Within r2SCAN+SOC, Zr₂S(112̄0) [P3̄m1, No. 164] (14.1 Å thick film) is found to have a surface energy of 1.74 J/m².

Within HSE06 hybrid DFT, Ag₂AuS₂(101) [I4/mmm, No. 139] (3.6 Å thick film) (remark: doubtful: it includes the strain energy of another functional's geometry) is found to have a surface energy of 0.36 J/m².

Within r2SCAN meta-GGA, the (11-20) surface of LuScO2 [R-3m] (3.5 Å film) is found to have a surface energy of 1.12 J/m².

Al₂Zn₉Mg₃(001) [Immm, No. 71] (11.7 Å thick film) was studied in HSE12s (remark: doubtful: it includes the strain energy of another functional's geometry), where its surface energy equals 0.80 J/m².

Within HSEsol, the (10-10) surface of GdLa2O3 [P-3m1] (9.2 Å film) (remark: doubtful: it includes the strain energy of another functional's geometry) is found to have a surface energy of 1.16 J/m².

Au₂Ca₄Ge(101̄1) [R3̄m, No. 166] (8.6 Å thick film) was studied in PET-OMat-S (machine-learned potential), where its surface energy equals 0.55 J/m².

InMgSr₃(001) [Cmcm, No. 63] (8.7 Å thick film) was studied in PET-OMAD-S (machine-learned potential), where its surface energy equals 0.42 J/m².

Ac₂S₂Te(112̄0) [P3̄m1, No. 164] (4.8 Å thick film) was studied in HISS (remark: doubtful: it includes the strain energy of another functional's geometry), where its surface energy equals 0.61 J/m².

Within HSE06 hybrid DFT, the (010) surface of K2Ni3Se4 [Fddd] (5.2 Å film) (remark: doubtful: it includes the strain energy of another functional's geometry) is found to have a surface energy of 0.82 J/m².

Within GGA-PBEsol, Ni₃CoFe(110) [I4mm, No. 107] (6.9 Å thick film) is found to have a surface energy of 2.74 J/m².

pyrite-type SnN₂(001) (12.7 Å thick film) was studied in GGA-PBEsol, where its surface energy equals 1.51 J/m².

The (111) surface of Mn3Rh [Pm-3m] (8.2 Å film) was studied in GGA-PBEsol, where its surface energy equals 2.60 J/m².

TeO₂(010) [Fdd2, No. 43] (10.6 Å thick film) was studied in HSE06 hybrid DFT, where its surface energy equals 0.42 J/m².

CuScOS(100) [P4/nmm, No. 129] (3.6 Å thick film) was studied in HSE06 hybrid DFT, where its surface energy equals 0.59 J/m².

Within GGA-PBEsol, the (100) surface of NiTaO4 [I41md] (9.8 Å film) is found to have a surface energy of 0.85 J/m².

The (10-10) surface of Sc2Fe3Cu [P63/mmc] (8.3 Å film) was studied in HSE06 hybrid DFT (remark: doubtful: it includes the strain energy of another functional's geometry), where its surface energy equals 1.52 J/m².

Within r2SCAN+SOC, Fr₂HCl(112̄0) [R3̄m, No. 166] (14.2 Å thick film) (remark: doubtful: it includes the strain energy of another functional's geometry) is found to have a surface energy of 0.19 J/m².

The (110) surface of Y2ZnIn [Fm-3m] (12.8 Å film) was studied in r2SCAN+SOC, where its surface energy equals 1.09 J/m².

Within r2SCAN+SOC, Ag₅Pd(100) [Cmmm, No. 65] (4.0 Å thick film) (remark: doubtful: it includes the strain energy of another functional's geometry) is found to have a surface energy of 1.15 J/m².

AgPt₈(0001) [P3̄1m, No. 162] (13.6 Å thick film) was studied in r2SCAN+rVV10 (remark: doubtful: it includes the strain energy of another functional's geometry), where its surface energy equals 1.92 J/m².

Sn₄Pt₃(001) [C2/m, No. 12] (5.4 Å thick film) was studied in HSE12s (remark: doubtful: it includes the strain energy of another functional's geometry), where its surface energy equals 0.83 J/m².

Co₂RhSc₃(110) [P4/mmm, No. 123] (8.8 Å thick film) was studied in r2SCAN meta-GGA, where its surface energy equals 1.88 J/m².

Within GGA-PBEsol, W₂VGe₃Si₃(110) [I4mm, No. 107] (9.1 Å thick film) is found to have a surface energy of 2.20 J/m².

tetragonal NbLaO₄(101) (14.6 Å thick film) was studied in GGA-PBEsol, where its surface energy equals 0.96 J/m².

Within r2SCAN meta-GGA, Ga₂Gd(112̄0) [P6/mmm, No. 191] (4.2 Å thick film) (remark: doubtful: it includes the strain energy of another functional's geometry) is found to have a surface energy of 1.35 J/m².

Within PET-OMat-S (machine-learned potential), In₄PtSc₅(101) [P4/mmm, No. 123] (9.6 Å thick film) is found to have a surface energy of 1.14 J/m².

Ni₂IrLa(112̄0) [R3m, No. 160] (8.4 Å thick film) was studied in PET-OMat-S (machine-learned potential), where its surface energy equals 1.49 J/m².

Within MACE-MPA-0 (machine-learned potential), GaPd₂Ca₂(010) [C2/c, No. 15] (11.3 Å thick film) is found to have a surface energy of 0.86 J/m².

FeTa₅(110) [P4/mmm, No. 123] (9.0 Å thick film) was studied in GGA-PBEsol, where its surface energy equals 2.68 J/m².

Au₂SrGe₂(110) [P4/nmm, No. 129] (4.4 Å thick film) was studied in HSE12s (remark: doubtful: it includes the strain energy of another functional's geometry), where its surface energy equals 0.71 J/m².

Within DFT-LDA, V₃Ti(001) [Cmcm, No. 63] (8.4 Å thick film) (remark: doubtful: it includes the strain energy of another functional's geometry) is found to have a surface energy of 2.40 J/m².

The (010) surface of Zr6C2O [Pnnm] (5.6 Å film) was studied in SevenNet-l3i5 (machine-learned potential), where its surface energy equals 1.33 J/m².